Calculated properties

Crystal & Symmetry & Theory & ΔHf [eV atom⁻¹] \\
\hline
Ti2Li3Na5S8 & C2/c & r2SCAN meta-GGA & -1.5 \\
K2CeCu2S4 & C2/m & r2SCAN meta-GGA & -1.4 \\
Zn2RuLa2 & C2/m & r2SCAN meta-GGA & -0.3 \\
PbLiRb2F6 & R-3m & r2SCAN meta-GGA & -2.7 \\
ScNaKF5 & C2/c & r2SCAN meta-GGA & -3.6 \\
C26H30I6N4S2 & P-1 & r2SCAN+rVV10 & -0.1 \\
HgIn2UI6 & P1 & r2SCAN+U & -0.7 \\
C8H2O4Cl4 & P21/c & r2SCAN+rVV10 & -0.5 \\
Bi2O7Se & P1 & r2SCAN meta-GGA & -0.8 \\
PtKRbS2 & Imm2 & r2SCAN+rVV10 & -1.1 \\
SrCaRuO4 & I4mm & r2SCAN meta-GGA & -2.3 \\
Tl2Na2P2S6 & C2/m & r2SCAN+rVV10 & -0.7 \\
W7V2 & P-3m1 & r2SCAN meta-GGA & -0.1 \\
Ba2Pu3O8 & C2/m & r2SCAN meta-GGA & -3.3 \\
SnIn5SrBa4 & P-6m2 & r2SCAN meta-GGA & -0.6 \\
Ga5PtRu4 & P4/mmm & r2SCAN meta-GGA & -0.4 \\